{"compound": "Li4H16PN3C4O12", "space_group": "P1, no. 1", "method": "r²SCAN+rVV10", "m_e* [mₑ]": 0.72}
{"compound": "C6H8Cl2N2Ni", "space_group": "P2/c", "method": "LDA", "m_e* [mₑ]": 2.10}
{"compound": "ordered LiSn0.5Ge0.5Se2", "space_group": "I-42m, no. 121", "method": "AM05", "remark": "doubtful", "m_e* [mₑ]": 0.30}
{"compound": "LiAuH2S2", "space_group": "Pm", "system": "at 6 GPa", "method": "r²SCAN", "remark": "doubtful", "m_e* [mₑ]": 0.26}
{"compound": "LiSr2AgO4", "space_group": "P4/mmm, no. 123", "method": "r²SCAN", "m_e* [mₑ]": 1.09}
{"compound": "Ga4Al3NP6", "space_group": "R3m, no. 160", "method": "r²SCAN", "m_e* [mₑ]": 0.25}
{"compound": "wurtzite ZnTe", "space_group": "P63mc", "method": "WC", "m_e* [mₑ]": 0.08, "expt.": "ZnTe (cubic, F-43m): electron mass = 0.122 m_e"}
{"compound": "Ca3In3Si2TaO14", "space_group": "P321, no. 150", "system": "with the lattice vectors of Ca3Ga3Si2TaO14", "method": "HSE06", "m_e* [mₑ]": 0.54}
{"compound": "ordered WAl0.5In0.5S4", "space_group": "Cm, no. 8", "method": "r²SCAN-L", "m_e* [mₑ]": 0.90}
{"compound": "LaClAt2", "space_group": "R3m, no. 160", "system": "+3% biaxial strain parallel to (0001)", "method": "N12-SX", "m_e* [mₑ]": 0.78}
{"compound": "Mg2AuInS4", "space_group": "I-42m", "system": "+1% biaxial strain in the (001) plane", "method": "HSE06", "m_e* [mₑ]": 0.21}
{"compound": "CsAgO2", "space_group": "Pmmm, no. 47", "method": "HSE12", "m_e* [mₑ]": 0.91}